Computed values

crystal & symmetry & case & theory & principal component of the electric field gradient at the copper nucleus [10²¹ V/m²] & asymmetry parameter of the electric field gradient at the copper site & quadrupolar coupling constant C$_{Q}$ of copper-63 [MHz] & zero-field ⁶³Cu NQR line frequency [MHz] \\
\hline
Na$_{2}$Cu$_{5}$S$_{5}$ & P3m1 & element: Cu & DFT (r2SCAN) & 10.49 & 0.00 & 55.80 & 27.90 \\
CuPa2O6 & Cmce & element: Cu & DFT (r2SCAN) & -10.98 & 0.12 & 58.39 & 29.27 \\